DFT results

crystal & symmetry & case & functional & remark & result \\
\hline
wurtzite GaN & P6_3mc & titanium dopant on a gallium site, charge 0, spin 1/2, about Cs symmetry, nucleus: Ga with 4 N at 1.94 to 1.95 Å, 3.2 Å from the atom with the most spin, mean of 2 alike & PBEsol on HSE06 geometries & the sign means little, as η is near 1 & CQ(⁶⁹Ga) 1.20 MHz \\
molybdenite (MoS2) & P6_3/mmc & tin dopant on a sulfur site & r2SCAN+rVV10 with HSE06 band edges & such peaks were too low in GaN & luminescence peak if a centre of charge 0 captures an electron radiatively 0.66 eV \\
substitutional Mo on the Ni site in amorphous Ni55W45 & - & avg. over sites & r2SCAN meta-GGA & not checked against measurements; a learned potential made the glass & E_f of the substitutional defect relative to bulk Mo and bulk Ni 0.58 eV \\
HfO2 (Pca2₁) & - & (111) film, equibiaxial strain -3%, single domain, long axis labelled 1, polarization axis labelled 3 with its sense taken from the fluorite parent & DFT (PBEsol) & not checked against measurements & piezoelectric charge constant d33,f of a clamped film, perpendicular to the film plane -3.10 pm/V \\